When ordered Ga0.5Al0.5N (Pmn21, no. 31) (-3% isotropic strain within the (100) plane) is calculated with GGA-PBEsol, the direction-averaged hole mass m_h (harmonic mean) is 0.634 mₑ, the strain energy per atom is 24.09 meV atom⁻¹ and the direction-averaged in-plane stress σ_ip (positive for tension) is -11.64 GPa.

When Cu4In3AlO8 (C2/m) (-1.5% biaxial strain in the (001) plane) is calculated with vdW-DF-cx (remark: doubtful), the direction-averaged hole mass m_h (harmonic mean) is 3.541 mₑ.

We ran vdW-DF2 on ordered Ba0.5Sr0.5Hf0.5Ti0.5O3 (Pmm2, no. 25) (remark: doubtful) and found that its direction-averaged hole mass m_h (harmonic mean) is 1.341 mₑ.

We ran GLLB-SC on ordered Ga0.25Al0.75As0.75Sb0.25 (Cm, no. 8) and found that its direction-averaged hole mass m_h (harmonic mean) is 0.225 mₑ.

We ran GGA-PBE on ordered Cd0.8Zn0.2S (Imm2, no. 44) and found that its direction-averaged hole mass m_h (harmonic mean) is 0.314 mₑ, its G_Hill is 19.70 GPa and its Young's modulus (Voigt–Reuss–Hill average) is 52.88 GPa.

When Mg2ZnO3 (magnesium zinc oxide) (P-3m1, no. 164) (under uniaxial strain of +3% in the [0001] direction) is calculated with GGA-PBE, the direction-averaged hole mass m_h (harmonic mean) is 1.062 mₑ, the strain energy per atom is 7.518 meV atom⁻¹ and the σ (uniaxial, tension positive) is 8.500 GPa.

We ran revPBE on Zr2TiSiO8 (I-4m2, no. 119) and found that its direction-averaged hole mass m_h (harmonic mean) is 3.831 mₑ.

We ran PBE+D3(BJ) on In2PI (R3m, no. 160) and found that its direction-averaged hole mass m_h (harmonic mean) is 0.499 mₑ.

We ran SCAN on Cs2RbBiF6 (cesium rubidium bismuth fluoride) (Fm-3m, no. 225) and found that its direction-averaged hole mass m_h (harmonic mean) is 1.323 mₑ.

We ran GGA-PBE on a nanosheet of InSe (indium selenide) (biaxial strain ε_∥ = +1.2%) (remark: doubtful) and found that its direction-averaged hole mass m_h (harmonic mean) is 3.211 mₑ.

We ran r2SCAN+D3(BJ) on spinel Y2CdS4 (Fd-3m) (-0.5% biaxial strain in the (001) plane) and found that its direction-averaged hole mass m_h (harmonic mean) is 0.566 mₑ.

We ran PBE+D3(BJ) on W3MoSe4Te3S (Pm) (+2.25% shear strain between [100] and [010]) and found that its direction-averaged hole mass m_h (harmonic mean) is 1.112 mₑ, its strain energy per atom is 2.447 meV atom⁻¹ and its shear stress is 1.656 GPa.

In experiments on ZnS (phase not stated), the hole mass is 0.57 m_e (average weighted mass). When 8H-ZnS (P63mc) is calculated with GGA-PBE, the direction-averaged hole mass m_h (harmonic mean) is 0.396 mₑ.

We ran r²SCAN on ordered GaP0.25As0.75 (Amm2, no. 38) (-3% isotropic strain within the (001) plane) and found that its direction-averaged hole mass m_h (harmonic mean) is 0.159 mₑ, its strain energy per atom is 17.43 meV atom⁻¹ and its direction-averaged in-plane stress σ_ip (positive for tension) is -4.385 GPa.

When MgS (magnesium sulfide) (P63mc, no. 186) (+2% isotropic strain within the (0001) plane) is calculated with PBE+D3(BJ), the direction-averaged hole mass m_h (harmonic mean) is 0.669 mₑ, the strain energy per atom is 5.488 meV atom⁻¹ and the direction-averaged in-plane stress σ_ip (positive for tension) is 1.985 GPa.

When ordered Hf0.25Zr0.75O2 (P-4m2, no. 115) (-0.8% isotropic strain within the (001) plane) is calculated with PBEsol+SOC (remark: doubtful), the direction-averaged hole mass m_h (harmonic mean) is 1.211 mₑ.

When ordered InP0.75As0.25 (Amm2, no. 38) is calculated with GGA-PBEsol, the direction-averaged hole mass m_h (harmonic mean) is 0.087 mₑ.

We ran GGA-PBE on rock-salt CaS and found that its direction-averaged hole mass m_h (harmonic mean) is 0.506 mₑ.

We ran PBE+D3(BJ) on Ca2Mg2OF6 (Pmmn) (-2% biaxial strain in the (001) plane) (remark: doubtful) and found that its direction-averaged hole mass m_h (harmonic mean) is 9.335 mₑ.

When a nanosheet of MoSeTe is calculated with r2SCAN+rVV10, the direction-averaged hole mass m_h (harmonic mean) is 0.681 mₑ.

When NaLiAl2O4 (Pc) is calculated with TPSS, the direction-averaged hole mass m_h (harmonic mean) is 2.977 mₑ.

When ordered ZrS0.5Se1.5 (C2, no. 5) (at the lattice parameters of Sn2SSe3) is calculated with GGA-PBEsol, the direction-averaged hole mass m_h (harmonic mean) is 1.983 mₑ.

When ordered Si2.5Ge0.5N4 (Pm, no. 6) (+1% isotropic strain within the (001) plane) is calculated with GGA-PBE, the direction-averaged hole mass m_h (harmonic mean) is 1.074 mₑ and the direction-averaged in-plane stress σ_ip (positive for tension) is 4.209 GPa.

We ran r²SCAN on ordered AlP0.6As0.4 (R3m, no. 160) (at the lattice parameters of Ga5P3As2) and found that its direction-averaged hole mass m_h (harmonic mean) is 0.383 mₑ.

We ran r²SCAN on WN2 (tungsten nitride) (Fd-3m, no. 227) (under uniaxial strain of +4.5% in the [001] direction) (remark: doubtful) and found that its direction-averaged hole mass m_h (harmonic mean) is 0.223 mₑ.

We ran GGA-PBE on RbOH (Cmcm, no. 63) (remark: doubtful) and found that its direction-averaged hole mass m_h (harmonic mean) is 2.080 mₑ.

When ZnCd2WN4 (zinc cadmium tungsten nitride) (Pc, no. 7) (-0.75% isotropic strain within the (001) plane) is calculated with r²SCAN, the direction-averaged hole mass m_h (harmonic mean) is 1.295 mₑ, the strain energy per atom is 0.992 meV atom⁻¹ and the direction-averaged in-plane stress σ_ip (positive for tension) is -1.397 GPa.

We ran GGA-PBE on ordered Mg0.25Cd0.25Zn0.5O (Pmm2, no. 25) (remark: doubtful) and found that its direction-averaged hole mass m_h (harmonic mean) is 0.501 mₑ.

When Li2SiO3 (Cmc21, no. 36) (-2.4% isotropic strain within the (100) plane) is calculated with LDA, the direction-averaged hole mass m_h (harmonic mean) is 2.120 mₑ, the strain energy per atom is 6.224 meV atom⁻¹ and the direction-averaged in-plane stress σ_ip (positive for tension) is -4.050 GPa.

We ran GGA-PBEsol on LaBiAl2O6 (lanthanum bismuth aluminum oxide) (P4/nbm, no. 125) and found that its direction-averaged hole mass m_h (harmonic mean) is 1.006 mₑ.

When NiF2 (nickel fluoride) (P42/mnm, no. 136) (at the lattice parameters of MnF2) is calculated with LDA (remark: doubtful), the direction-averaged hole mass m_h (harmonic mean) is 7.353 mₑ.

We ran GGA-PBEsol on ordered NaLiSe0.5Te0.5 (P4mm, no. 99) (remark: doubtful) and found that its direction-averaged hole mass m_h (harmonic mean) is 0.635 mₑ.